{"formula": "amorphous HfO2 with 6.7 OH/nm²", "case": "reaction OH* + HexSH → C6H13S* + H2O (HexSH = hexanethiol), in-plane cell area 1.19 nm², pressure of the gas 10 Pa", "xc": "transition-state theory on rev-vdW-DF2//r2SCAN+rVV10", "remark": "this method missed its lab check on sticking probabilities; a higher saddle may lie on the way; an approximate top, which may be no true saddle; one patch of a glass that a learned potential made", "log10 of the net rate per site in s⁻¹, ignoring competing reactions (150 °C)": 3.9, "log10 of the net rate per site in s⁻¹, ignoring competing reactions (250 °C)": 3.6, "log10 of the net rate per site in s⁻¹, ignoring competing reactions (350 °C)": 3.2, "log10 of the net rate per site in s⁻¹, ignoring competing reactions (450 °C)": 2.8}
{"formula": "deprotonation of [Zn(C3H2O4)(H2O)4] to [Zn(C3H2O4)(OH)(H2O)3]⁻ and H⁺ in aqueous solution", "case": "ligand, in any protonation state: malonate", "xc": "r2SCAN-D4/SMD//B3LYP-D4 with no outer waters and a literature proton hydration energy", "remark": "the same calculation in ωB97M-V/SMD missed its lab check; the method's mean absolute error on like measurements is 4.0 log units", "pKa at 25 °C": 12.7}
{"formula": "zinc blende AlN doped with 33.3% Sc on the cation sites", "case": "no applied stress, one SQS realization with cell contents Al32Sc16N48", "xc": "GGA-PBEsol", "remark": "not checked against measurements", "energy relative to the wurtzite phase [meV per formula unit]": 98.9}
{"formula": "H3O⁺-assisted hydrolytic Si–C bond rupture in aqueous medium (Si(CH2SiH3)2(OH)-CH2SiH3 cluster for SiC or SiCO)", "case": "3 additional explicit water molecules, 1 M etchant, dissociative pathway", "xc": "ωB97M-V/C-PCM//B3LYP-D4", "remark": "this method missed its lab check; no saddle was found, so a constrained structure stands in for it; in ωB97M-V/SMD it lies below a neighboring minimum, so is no barrier from that side; probably too high, as the hydronium must stay beside the bond", "Gibbs energy of the fourth transition state relative to the separated reactants (Si-O forms and H transfer, 25 °C) [kJ/mol]": 105.3}
{"formula": "t-phase ZrO2 (P42/nmc) with 9.38% Ni (cation-site basis) and 4.69% compensating O vacancies (O-site basis)", "case": "no applied stress, one SQS realization with cell contents Zr29Ni3O61", "xc": "r2SCAN meta-GGA", "remark": "the same calculation in r2SCAN+rVV10 missed its lab check", "energy relative to the polar Pca21 phase [meV per formula unit]": -31.5}
{"formula": "c-Si", "case": "selenium on a lattice site, 1 × 10²⁰ cm⁻³ defects in the +1 charge state, 1 unpaired electron each, excluding scattering by free carriers", "xc": "r2SCAN + T-matrix and Boltzmann transport", "remark": "this method missed its lab check on dopants that give free carriers; leaves out scattering by the defect's spin or reorientation", "lattice thermal conductivity at 300 K (free paths limited by boundaries to 20 nm) [W/(m K)]": 12.7, "lattice thermal conductivity at 300 K (free paths limited by boundaries to 100 nm) [W/(m K)]": 22.4, "lattice thermal conductivity at 300 K (free paths limited by boundaries to 1000 nm) [W/(m K)]": 34.3}
{"formula": "Pca2₁ Hf0.5Zr0.5O2 with 6.25% Sc on cation sites, compensated by vacancies on 1.56% of O sites", "case": "single-domain (001) epitaxial film at +1% in-plane biaxial strain, single Hf15Zr15Sc2O63 SQS, 1 ∥ long axis, 3 ∥ polarization defined relative to the fluorite phase", "xc": "GGA-PBEsol", "remark": "not checked against measurements", "piezoelectric constant e33 [C/m²]": -1.56, "piezoelectric constant e31 [C/m²]": -1.82, "piezoelectric constant e32 [C/m²]": -1.54, "piezoelectric constant e15 [C/m²]": -0.34, "piezoelectric constant e24 [C/m²]": 0.62}
{"formula": "vapor-phase conversion of RhCl(PF3)2 and Al(CH3)3 into Rh(CH3)(PF3)2 and Al(CH3)2Cl by exchange of ligands", "xc": "r2SCAN-D4//ωB97X-D3(BJ)", "remark": "not checked against measurements", "transition-state enthalpy at 298 K (relative to the separated reactants, singlet path, step 1 of 2) [kJ/mol]": -140.8}
{"formula": "[Fe(H3SiO4)(H2O)5]²⁺(aq)", "case": "octahedral, sextet, ligand bound by 1 O, protonated at O ×3; ligand, in any protonation state: silicate", "xc": "B3LYP-D4/C-PCM with 12 explicit outer waters", "mean bond length from Fe to the ligand's O [Å]": 1.831, "mean bond length from Fe to water [Å]": 2.096, "number of hydrogen bonds donated to the outer waters": 12, "number of hydrogen bonds accepted from the outer waters": 4}
{"formula": "amorphous Ga2O3", "case": "Ga atom (bonded to 4 O at 1.86 to 1.88 Å), pristine structure from quench run 4", "xc": "r2SCAN with semicore states", "remark": "such values missed their lab check; a learned potential made the glass", "quadrupole coupling C_Q of ⁷¹Ga [MHz]": -21.3}
{"formula": "anatase TiO2", "sg": "I41/amd", "case": "interstitial C", "xc": "r2SCAN meta-GGA", "Bader charge of the C atom (defect charge +4) [e]": 2.35, "Bader charge of the C atom (defect charge 0) [e]": 0.31}
{"formula": "cubic InP", "sg": "F-43m", "case": "gadolinium atom occupying an indium lattice site", "xc": "HSE06 hybrid DFT", "only stable charge [e]": 0.00}
{"formula": "hydroxylated α-cristobalite SiO2(101) (single silanols, 4.9 OH/nm²)", "case": "loss peak (mostly the bend of OH bonded to Hf and Si) in the infrared difference spectrum (after less before, reacting groups only, field normal to the surface, 20 cm-1 line width) of the step O-HfCl3* + H2O → O-HfCl2(OH)* + HCl (earlier: HfCl4 binds at O-H and loses Cl as HCl), supercell cross-section 1.6 nm²", "xc": "r2SCAN+rVV10", "remark": "such values missed their lab check in r2SCAN+rVV10; the product may have lower forms", "harmonic wavenumber [cm-1]": 1136}
{"formula": "cyclo[CH2CH2CH2CHCH] adsorbed on Si-terminated IrSi(011) (axes b < a < c)", "xc": "rev-vdW-DF2", "zero-point energy change on adsorption [eV]": 0.04, "net Bader charge on the adsorbate [e]": -1.14, "work function change on adsorption (one adsorbate per 1.57 nm²) [eV]": -0.24, "highest harmonic wavenumber of the adsorbate [cm-1]": 2984}
{"formula": "aqueous-phase reaction of H3PO4 with Si(SiH3)2(OH)-SiH3 (Si cluster model) that breaks the Si-Si bond", "case": "extra explicit H2O: 3, etchant: 1 mol/L, pathway: direct, no adduct", "xc": "r2SCAN-D4/SMD//B3LYP-D4", "remark": "this method missed its lab check; the change with temperature is unreliable", "log10 of the Eyring rate per bond in s⁻¹ (80 °C, 1 mol/L of etchant)": -6.4, "log10 of the Eyring rate per bond in s⁻¹ (160 °C, 1 mol/L of etchant)": -4.9}
{"formula": "the gas-phase dissociative electron attachment e⁻ + SnMe(OMe)2 → SnMe(OMe) + OCH3⁻", "xc": "ωB97M-V//ωB97X-D3(BJ)", "remark": "not checked against measurements", "thermochemical threshold energy at 0 K [eV]": 0.30}
{"formula": "SiHCl3(a) → SiCl3(a) + H(a) on the W(110) facet", "xc": "harmonic transition-state theory on RPBE//rev-vdW-DF2", "remark": "it probably has a faster way to split; the saddle is mainly another motion than the bond's breaking", "log10 of the backward rate constant in s⁻¹ (300 °C, per site at unit coverages)": -6.3, "log10 of the reaction probability per collision from the gas (300 °C)": -8.7}
{"formula": "clean ruthenium (0001) surface", "case": "reaction Ru(EtCp)(dmpd) → C14H19Ru* + H* (by C-H scission; Ru(EtCp)(dmpd) = (2,4-dimethylpentadienyl)(ethylcyclopentadienyl)ruthenium) at a full inhibitor layer of 3-hexyne (bound by hexyne → C6H9* + ½ H2; 3.2 per nm²), less one molecule per cell,, simulation cell cross-section 1.57 nm²", "xc": "rev-vdW-DF2//r2SCAN+rVV10", "remark": "not checked against measurements; an unconfirmed saddle", "transition-state energy (relative to the separated reactants) [eV]": 0.95, "activation barrier (from the adsorbed state) [eV]": 1.49, "shift of the transition-state energy by the inhibitor (inhibited less uninhibited surface, each at its best site) [eV]": 2.12}
{"formula": "amorphous oxide with a metal composition of In:Ga:Zn = 1:2:1", "case": "O atom (bonded to 2 Ga and 1 Zn; 3.08 Å from the defect) at interstitial H (charge -1; as H on metal; nearest metals Ga at 1.6 Å, Ga at 2.4 Å, Ga at 2.7 Å, Ga at 2.8 Å and Zn at 3.4 Å)", "xc": "LAK on r2SCAN geometries", "remark": "such values missed their lab check; a learned potential made the glass; usually not the lowest form at this charge", "quadrupole coupling C_Q of ¹⁷O [MHz]": 5.16}
{"formula": "the reaction C2H4* → 2 CH2* on Mo(321)", "xc": "optB88-vdW//rev-vdW-DF2", "remark": "the same calculation in rev-vdW-DF2 missed its lab check", "activation barrier from the adsorbed reactant [eV]": 0.80, "energy of the transition state relative to the gas-phase reactant [eV]": -0.81}
{"formula": "one Y adatom on unsupported monolayer graphene bearing a divacancy in the 555-777 configuration", "case": "adsorbed state, 70-atom supercell of the sheet", "xc": "r2SCAN+rVV10", "remark": "an electronic state is unsure", "work function (on the atom's side) [eV]": 3.32}
{"formula": "underdense amorphous InGaZnO4 of density 5.24 g/cm³", "case": "O atom (bonded to 3 Zn; 3.30 Å from the defect) at an O vacancy holding one H (charge -1; as H on metal; the missing O was bonded to 1 Ga and 2 Zn; nearest metals Zn at 1.6 Å, Ga at 1.7 Å, Zn at 2.1 Å, Zn at 2.8 Å and Zn at 3.7 Å)", "xc": "r2SCAN meta-GGA", "remark": "such values missed their lab check; a learned potential made the glass; it may ionize in a larger cell; metals trap two of the electrons, and in HSE06 such forms are almost never as stable as charge +1", "quadrupole coupling C_Q of ¹⁷O [MHz]": 3.86, "field-gradient asymmetry η": 0.33}
{"formula": "180° DW on (21-30) in wurtzite-type Al0.750Y0.250N", "case": "IDB* wall with one kink per 2.5 unit cells, moving by kink propagation, one random alloy configuration with 216 sites", "xc": "r2SCAN+rVV10", "mean bond length of Al (inside a domain) [Å]": 1.923, "mean bond length of Y (inside a domain) [Å]": 2.225, "mean bond length of Al (at the wall) [Å]": 1.921, "mean bond length of Y (at the wall) [Å]": 2.245}
{"formula": "unsupported 8-cation-layer (101) slab cleaved from ferroelectric o-ZrO2 (Pca21)", "case": "polar axis c, in-plane lattice relaxed, with areas as cut, with 1 × (OH⁻ added on the positive face and H⁺ added on the negative face) per 37 Å² cell", "xc": "LDA on r2SCAN+rVV10 geometries", "remark": "not checked against measurements; sensitive to the arrangement of H", "vacuum level at the polarization's positive face minus that at its negative face [eV]": -0.12}
{"formula": "aqueous conversion of [Ga(NH2OH)(OH)(H2O)4]²⁺ (octahedral, singlet, ligand bound by 1 O on N, protonated at amine N) to [Ga(NH2OH)(OH)(H2O)3]²⁺ (trigonal bipyramidal, singlet, ligand bound by 1 O on N, protonated at amine N)", "case": "balanced by liquid water; ligand, in any protonation state: hydroxylamine", "xc": "ωB97M-V/SMD//B3LYP-D4 with no outer waters", "remark": "not checked against measurements", "standard Gibbs energy change at 25 °C [kJ/mol]": 24.3}
{"formula": "bixbyite In2O3", "sg": "Ia-3", "case": "aluminum atom occupying an indium lattice site complexed with a carbon atom occupying an oxygen lattice site, charge +2, on the In site with 6 O at 2.13 to 2.23 Å, atom: Al with 3 O at 1.77 to 1.78 Å, 1 C at 1.91 Å and 2 In at 2.85 to 2.87 Å, part of the defect", "xc": "PBEsol ΔSCF on r2SCAN geometries", "remark": "such values missed their lab check, which had only other elements; less sure, as charge may have moved towards the hole", "core-level Al 2p binding-energy shift (relative to Al on In's site at charge 0) [eV]": 0.09}
{"formula": "reaction Ir(EtCp)(cod)(g) + 9/2 H2(g) → Ir(s) + 15/2 C2H4(g)", "case": "cod: 1,5-cyclooctadiene", "xc": "CCSD(T) with measured sublimation enthalpies", "reaction enthalpy at 298 K [eV]": 2.61}
{"formula": "LaB2C2", "sg": "P4/mbm", "case": "after r2SCAN structural relaxation", "xc": "HSE06 hybrid DFT", "ballistic conductance per area (across the (001) plane) [×10¹⁵ S/m²]": 0.360, "ballistic conductance per area (across the (100) plane) [×10¹⁵ S/m²]": 0.483, "ballistic conductance per area (across the (110) plane) [×10¹⁵ S/m²]": 0.488, "ballistic conductance per area (across the (101) plane) [×10¹⁵ S/m²]": 0.404, "ballistic conductance per area (across the (111) plane) [×10¹⁵ S/m²]": 0.422}
{"formula": "antipolar Pbca-HfO2 with 6.25% of the host cations replaced by aluminum and 1.56% of the oxygen sites left vacant to compensate", "case": "coherent with the (001) plane of the polar phase at +1% biaxial strain, in its own most stable orientation, one SQS supercell (Hf30Al2O63)", "xc": "r2SCAN+rVV10", "mean Bader charge of Al [e]": 2.60, "mean Bader charge of Hf [e]": 2.73, "mean Bader charge of O [e]": -1.38}
{"formula": "a-HfSiO4", "case": "reaction Hf-O + H2O → Hf-OH + H-O of one molecule with one Hf-O bond, for one representative 2.07 Å Hf–O bond, attacked Hf coordinated by 6 O, leaving O by 3 Hf, at 98° and 138° to the breaking bond", "xc": "r2SCAN on r2SCAN+rVV10 geometries", "remark": "not checked against measurements; a learned potential made the glass; other bonds change too; the search is unsure in glasses with a metal", "energy of the molecule beside the bond before it reacts (relative to the free gas and the empty glass) [eV]": -1.04}
{"formula": "aqueous reaction CH3COOH + Si(OH)3(OAl(OH)2(H2O)) → Al(OH)2(OC(O)(CH3))(H2O) + Si(OH)4", "case": "1 M undissociated species in pure water, implicit solvent only", "xc": "DLPNO-CCSD(T)/CBS//B3LYP-D4 plus ωB97M-V/SMD solvation", "remark": "checked against only a few measurements", "Gibbs energy of reaction at 25 °C [kJ/mol]": 9.9}
{"formula": "GaN", "sg": "P63mc", "case": "Ca on Ga's site at the I1 stacking fault on (0001), charge -1", "xc": "PBEsol on r2SCAN geometries", "remark": "not checked against measurements", "segregation energy (on the site nearest the fault plane, negative if bound, from the side of the polar fault on which the guest's energy is lower) [eV]": 0.080, "segregation energy (on the lowest site near the fault, negative if bound, from the side of the polar fault on which the guest's energy is lower) [eV]": 0.004}